{"compound": "amorphous mixed oxide of indium, gallium and zinc in the atomic proportions 5:1:3", "system": "O atom (bonded to 3 In; 2.97 Å from the defect) at an O vacancy (charge 0; the missing O was bonded to 2 In and 2 Zn; nearest metals Zn at 1.7 Å, Zn at 1.8 Å, In at 2.4 Å, In at 2.7 Å and Zn at 2.7 Å)", "method": "LAK on r2SCAN geometries", "remark": "such values missed their lab check; a learned potential made the glass", "oxygen-17 quadrupolar coupling C_Q [MHz]": 4.97}
{"compound": "amorphous mixed oxide of indium, gallium and zinc in the atomic proportions 5:1:6", "system": "O atom (bonded to 2 In, 1 Ga and 1 Zn at 1.88 to 2.31 Å), no defects, quench #4", "method": "HSE06 on r2SCAN geometries", "remark": "such values missed their lab check; a learned potential made the glass", "oxygen-17 quadrupolar coupling C_Q [MHz]": -2.51}
{"compound": "amorphous In-Ga-Zn oxide (In:Ga:Zn = 2:2:1)", "system": "O atom (bonded to 2 In, 1 Ga and 1 Zn at 2.03 to 2.13 Å), defect-free, quenched sample 6", "method": "r2SCAN with semicore states", "remark": "such values missed their lab check; a learned potential made the glass; the sign means little, as η is near 1", "oxygen-17 quadrupolar coupling C_Q [MHz]": -2.45}
{"compound": "amorphous form of InGaZnO4", "system": "O atom (bonded to 1 In, 2 Ga and 1 Zn; 3.18 Å from the defect) at an O vacancy (charge 0; the missing O was bonded to 1 In and 3 Zn; nearest metals Zn at 1.7 Å, Zn at 1.9 Å, In at 2.0 Å, Zn at 2.5 Å and Ga at 3.5 Å)", "method": "r²SCAN", "remark": "such values missed their lab check; a learned potential made the glass; it may ionize in a larger cell", "oxygen-17 quadrupolar coupling C_Q [MHz]": 1.46, "quadrupolar asymmetry": 0.86}